| Crystal | Space group | System | Method | Result |
|---|---|---|---|---|
| zincblende gallium(III) phosphide | F4̄3m | Se incorporated on the Ga sublattice, substitution level 1/16 | r2SCAN+D3(BJ) | net spin moment of the cell 1 μB; largest spin moment on one atom 0.308 μB |
| Na2PbMnCl6 | R3 | neutral Cl interstitial, 30-atom cell, from the pure elements | PET-OMat-S (machine-learned potential) | defect formation energy -0.15 eV |
| VTe2H | R3m | sheet, 2 layers | DFT (LDA) | electron affinity 4.39 eV |
| monoclinic thiodithiazyl dichloride (N₂S₃Cl₂) | P2₁ | 2D sheet, 3-layer stack | r2SCAN+D3(BJ) | hole mass (harmonic mean over directions) 2.212 m_e |
| trigonal Li₃AcBi₂ | P3̄m1 | (112̄0) facet, slab thickness = 4.8 Å | hybrid DFT (HSE06) | electron affinity 2.74 eV |
| Pd3Cu3Ga2 | Pmmm | neutral Pd-on-Ga antisite, 32-atom cell | DFT (r2SCAN) | density of states within about 0.4 eV of the Fermi level 0.266 states/eV per atom |
| In2PbBr6 | R3 | Zn substituting for In (site 1 of 2), 1 in 8 | hybrid DFT (HSE06) | substitution energy 1.31 eV |
| orthorhombic lithium ozonide (LiO₃) | Imm2 | (010) facet, slab thickness = 12.4 Å | DFT (LDA) | work function 6.64 eV |